Ti₂LaBaS₅ (space group P4/mmm, No. 123) / LDA (remark: doubtful: it includes the strain energy of another functional's geometry) / formation energy -1.91 eV/atom
Ir₃Nb (space group P6₃/mmc, No. 194) / PBEsol / elastic constant C33 696.3 GPa / elastic constant C44 180.2 GPa / Poisson's ratio (Hill average) 0.251 / longitudinal speed of sound in a polycrystal 5.716 km/s / transverse speed of sound in a polycrystal 3.297 km/s / elastic Debye temperature 445.7 K
Bi₂Ba₂O₇ (space group C2/m, No. 12), -2.4% equibiaxial strain in (010) / PET-MAD-S 1.6 (machine-learned potential) / energy relative to the unstrained cell 3.604 meV/atom / mean in-plane stress, positive in tension -1.118 GPa
HfSr₂Se₄ (space group P2₁/m, No. 11) / r2SCAN / electron effective mass 0.63 m_e